First-principles data

According to rev-vdW-DF2, the reaction CH3CH(CH3)OH* → CH3C(CH3)OH* + H* on Ru(0001) precovered with 1.3 cod per nm² (1.59 nm² cell, cod: 1,5-cyclooctadiene) (remark: this method missed its lab check on clean surfaces' barriers; any barrier to entering the layer is left out) has an energy of the activated complex relative to the reactant in the gas phase of 0.06 eV. At the optB88-vdW//rev-vdW-DF2 level, the reaction Ir(C2H4)2(acac)* → Ir(C2H4)2* + acac* on Ir(211) precovered with 6.6 CH3 per nm² (1.82 nm² cell, acac: acetylacetonate) (remark: the same calculation in rev-vdW-DF2 missed its lab check on clean surfaces' barriers; the barrier may be far too high, as the path may not begin at the reactant's lowest pose; any barrier to entering the layer is left out; DFT didn't follow the whole path) shows an energy of the activated complex relative to the reactant in the gas phase of 0.00 eV.